{"compound": "pair of neutral Br and Xe atoms in vacuum", "system": "lowest-lying electronic state obtained", "method": "scalar-relativistic r2SCAN", "highest occupied molecular orbital energy at a separation of 1.3 Å [eV]": -2.26, "highest occupied molecular orbital energy at a separation of 1.4 Å [eV]": -2.21, "highest occupied molecular orbital energy at a separation of 1.5 Å [eV]": -2.17, "highest occupied molecular orbital energy at a separation of 1.6 Å [eV]": -2.12, "highest occupied molecular orbital energy at a separation of 1.8 Å [eV]": -2.21, "highest occupied molecular orbital energy at a separation of 2 Å [eV]": -3.17}
{"compound": "α-cristobalite SiO₂(101) surface with 4.9 single silanol groups per nm²", "system": "band of the antisymmetric Mo-Cl stretch of Cl bonded to Mo (the lower in wavenumber of 2 such; one mode per cell) at the reacting site before the step O-MoCl4* + NH3 → O-MoCl3(NH2)* + HCl (earlier: MoCl5 binds at O-H and loses Cl as HCl), slab model with a cell area of 1.6 nm²", "method": "rev-vdW-DF2", "remark": "such values missed their lab check in r2SCAN+rVV10; less sure, as it couples to atoms that were held", "harmonic wavenumber [1/cm]": 372}
{"compound": "amorphous InGaZnO_x (In/Ga/Zn molar ratio 4/2/3)", "system": "Ga atom (bonded to 4 O; 3.24 Å from the defect) at interstitial H (charge +1; as a hydroxyl; nearest metals Zn at 2.5 Å, In at 2.6 Å, In at 2.9 Å, In at 3.1 Å and Ga at 3.2 Å)", "method": "HSE06 on r2SCAN geometries", "remark": "such values missed their lab check; a learned potential made the glass", "NQCC C_Q for Ga-71 [MHz]": 16.7}
{"compound": "a free-standing (010) film of 6 cation layers cut from antipolar orthorhombic (Pbca) HfO2", "system": "indexed on a 10.0 × 5.2 × 5.0 Å cell, at -3% biaxial strain, bare", "method": "one-shot HSE06 on r2SCAN+rVV10 orbitals and geometries", "remark": "this method missed its lab check; the k-mesh can miss a band edge", "ionization energy from the bulk VBM averaged over both surfaces [eV]": 8.94}
{"compound": "clean (110) surface of NiAl", "system": "Cl atom (bonded to Al, and to Al of the surface) of intact adsorbed AlMe2Cl, adsorbed at a surface density of 1.08 × 10¹⁴ per cm²", "method": "r2SCAN ΔSCF on r2SCAN+rVV10 geometries", "remark": "its lab check passed, but had no case like this", "Cl 2p3/2 binding energy (referenced to the Fermi level, calibrated to one measured line) [eV]": 198.65}
{"compound": "W(110), with half a layer of O in threefold hollows (2×1)", "system": "reaction HfCp(NMe2)3 → C11H22HfN3* + H* (by C-H scission, on the surface's metal atoms; HfCp(NMe2)3 = (cyclopentadienyl)tris(dimethylamido)hafnium), 1.13 nm² cell, gas at 10 Pa", "method": "transition-state theory on r2SCAN+rVV10", "remark": "this method missed its lab check on sticking probabilities; crowded by its periodic images; with estimated vibrations", "Arrhenius activation energy for reaction from the adsorbed state (250 °C) [eV]": 0.89, "log10 of the frequency factor for reaction of the adsorbed molecule in s⁻¹ at 250 °C": 12.9, "lg(k/s⁻¹) for the reaction starting from the adsorbed state, 250 °C": 4.3, "base-10 logarithm of the reverse rate coefficient in s⁻¹ at 250 °C": 2.8, "log10 of the fraction of impinging molecules that react at 250 °C": -2.0}
{"compound": "gas-phase dissociative ionization e⁻ + Hdmamp → CH2NMe2⁺ + (CH3)2COH + 2 e⁻", "system": "parent molecule: 1-dimethylamino-2-methyl-2-propanol", "method": "PBE0-D3(BJ)//ωB97X-D3(BJ)", "thermodynamic threshold (T = 0 K) [eV]": 8.62}
{"compound": "dissociative ionization of gaseous CHFI₂ into CHI₂ + F⁺ + 2 e⁻ by electron impact", "method": "ωB97M-V//ωB97X-D3(BJ)", "thermodynamic threshold (T = 0 K) [eV]": 21.90}
{"compound": "Cu substituting for one Si atom at a depth of 4.6 Å in Si-terminated NiSi₂(111)", "method": "BEEF-vdW on rescaled rev-vdW-DF2 geometries", "remark": "the same calculation in rev-vdW-DF2 missed its lab check on pure metals", "Cu_Si defect formation energy with chemical potentials from solid Cu and solid Si [eV]": -0.22}
{"compound": "oxygen vacancy in amorphous mixed In–Ga oxide, metal ratio In:Ga = 1:5", "system": "mean over samples", "method": "HSE06 (relaxed in HSE06)", "remark": "a learned potential made the glass; not checked against measurements", "long-range diffusion barrier relative to the most stable site, q = +2 [eV]": 1.57}
{"compound": "amorphous InGaZnO_x (In/Ga/Zn molar ratio 2/2/1)", "system": "O atom (bonded to 3 In; to 3 In and 1 Zn without the defect; 3.21 Å from the defect) at interstitial H (charge +1; as a hydroxyl; nearest metals Zn at 2.5 Å, Zn at 2.7 Å, Ga at 2.8 Å, In at 2.8 Å and In at 2.9 Å)", "method": "r²SCAN", "remark": "such values missed their lab check; a learned potential made the glass", "C_Q(¹⁷O) [MHz]": 4.45, "asymmetry parameter of the nuclear quadrupole interaction": 0.61}
{"compound": "TiO₂ in the rutile structure with Ti partially replaced by Al and Sb (1 and 1, respectively, in 16 formula units)", "system": "lowest arrangement found, stress-free, space group Fmm2, the ideal rutile cell's axes a ≤ b, single domain at 0 K and fixed strain", "method": "GGA-PBEsol", "remark": "the same calculation in r2SCAN+rVV10 missed its lab check; a very soft mode makes the permittivity uncertain along one axis; functionals disagree over twofold along one direction; the cell is polar, so this may be a frozen ferroelectric's response; undoped rutile TiO2 comes out much too soft", "average total (electronic + ionic) dielectric constant": 442, "static k-value in the a direction": 328, "zero-frequency dielectric constant for E ∥ b": 328, "static relative permittivity along the c axis": 670}
{"compound": "ordered Hf₀.₅Zr₀.₅O₂", "space_group": "Cmmm", "system": "La-on-Hf substitution", "method": "r²SCAN", "Bader charge on La for defect charge state q = -1 [e]": 2.16}
{"compound": "hydrogenated amorphous silicon carbide (SiC:H) with 42% H (modelled as Si40C44H60)", "system": "one Kr atom, at one cell's lowest site, centred 1.64 Å from the nearest atom of the undisturbed glass, closest contact Kr to H 2.37 Å", "method": "PBE0-D3(BJ) on r2SCAN+rVV10 geometries", "remark": "not checked against measurements; the glass is a bond-switching model", "incorporation energy relative to the isolated gas species (negative if bound) [eV]": 0.55}
{"compound": "gaseous InCl3(py)", "system": "name: trichloro(pyridine)indium", "method": "binary-encounter-Bethe (BEB) theory on Hartree-Fock orbitals with an ωB97M-V threshold", "remark": "not checked against measurements", "total cross section for ionization by electron impact at 12 eV [Å²]": 0.229, "total cross section for ionization by electron impact at 15 eV [Å²]": 2.99, "total cross section for ionization by electron impact at 20 eV [Å²]": 8.04, "total cross section for ionization by electron impact at 30 eV [Å²]": 15.3, "total cross section for ionization by electron impact at 50 eV [Å²]": 21.8, "total cross section for ionization by electron impact at 70 eV [Å²]": 23.4}
{"compound": "the gas-phase reaction Al(NiPr2)3 → Al(NiPr2)2 + NiPr2", "method": "ωB97M-V//PBE0-D3(BJ)", "remark": "not checked against measurements", "bond dissociation enthalpy at 298 K [kJ/mol]": 381.2, "Gibbs free energy change of the reaction at 298 K and 1 bar [kJ/mol]": 310, "Gibbs free energy change of the reaction at 500 K and 1 bar [kJ/mol]": 263, "Gibbs free energy change of the reaction at 700 K and 1 bar [kJ/mol]": 217}